First-principles data

With PBEsol, we obtain for a (001) surface slab of BiAu (ca. 12 Å thick) an electron work function of 4.50 eV. With PET-OMat-S (machine-learned potential), we obtain for a neutral Al vacancy (site 1 of 2) in InGaAl2N4 (space group P-42c) (32-atom cell, from the pure elements) a defect formation enthalpy ΔHf of 9.06 eV. Calculations on the (11-20) face of GaPd2La (space group R-3m, #166) (film thickness 8.8 Å) with WC yield an electron work function of 3.82 eV. Calculations on the (11-20) face of In2VZr3C2 (space group P3m1, #156) (film thickness 8.1 Å) with LDA yield an average DOS within approximately ±0.2 eV of the Fermi level of 0.717 states/eV per atom. With PBEsol, we obtain for In3Al2NAs3Sb (space group Cm, #8) an Al5NAs3Sb–In5NAs3Sb mixing energy (Cm endmembers as reference) of -48.19 meV/atom. With BEEF-vdW, we obtain for In2AlB3P3Sb3 (space group P31m, #157) a volume per atom of 21.6 Å³ per atom. Calculations on Sn2Cd2Se3Te (space group P4mm, #99) with HSE06 yield a computed band gap Eg of 0.00 eV. With vdW-DF-C09, we obtain for a neutral tin monovacancy (V_Sn) in SnSi9 (space group I-4, #82) (periodic cell with 40 atoms) (remark: doubtful: the moment doesn't fit the electron count, so bands are partly filled on this k-mesh) a total magnetization of the cell of 1.759 Bohr magnetons and a largest single-site spin moment (m_max) of 0.249 Bohr magnetons.